Q: What does DFT-r2SCAN give for Ba7ZrTa8O16N8 [Pm, No. 6]?
A: The shear modulus of elasticity is 93 GPa and the Young's modulus E is 233 GPa.

Q: What does r²SCAN+U give for Sr11LaFe6Mo6O36 [P1, No. 1]?
A: The computed E_g (direct) is 0.76 eV.

Q: What does the study of a defect (r²SCAN, against HSE06's band edges) give for Cu at an interstitial site in YScO3 (yttrium orthoscandate) [Ibca, No. 73]?
A: The energy of formation of the defect with the Fermi energy at the gap centre, in the growth limit that favours it is 2.25 eV and the interstitial formation energy at mid-gap (elemental reference) is 2.25 eV.

Q: What does RPA, on RPBE's structures give for the (110) surface of Pt3SnBi2 [Cmcm] (sites: 1)?
A: The oxygen adsorption energy in the random phase approximation is 1.17 eV.

Task: estimate the DFT-r2SCAN result for Hf2Al3 (100) [Fdd2, No. 43].
Answer: r2SCAN E_ads(CH4, molecular) -0.29 eV

Q: What does DFT-r2SCAN give for CaGaAlSe4 [Ama2]?
A: The ε_∞ (r2SCAN) is 5.82.

Q: What does DFT-r2SCAN give for Nd5Ni6In11 (331) [Cmmm, No. 65] (spin-restricted)?
A: The surface energy γ is 0.99 J m⁻².

Task: estimate the HSE06+D3 result for Tl3TaSe2S2 [Fmm2].
Answer: computed E_g (direct) 2.39 eV, computed fundamental gap including spin–orbit effects 2.01 eV, ρ 7.46 g/cc and decomposition energy ΔE_d (compound minus competing phases) 49 meV/atom

Task: estimate the r²SCAN+rVV10 result for HoBiTe3 [R3m, No. 160].
Answer: E_f -0.94 eV/atom

Task: estimate the DFT-r2SCAN result for SrCaN [R3m, No. 160].
Answer: ρ 2.94 g/cc, decomposition energy ΔE_d (compound minus competing phases) 20 meV/atom, cohesive energy 3.66 eV/atom and DOS(E_F) 0.27 per eV per atom

Task: estimate the DFT-r2SCAN result for Ru2IrB2 (111) [P4/mbm, No. 127].
Answer: work function φ 5.19 eV

Task: estimate the DFT-r2SCAN result for Ta4Pd [P4/nmm, No. 129].
Answer: atomic volume 17.4 Å^3/atom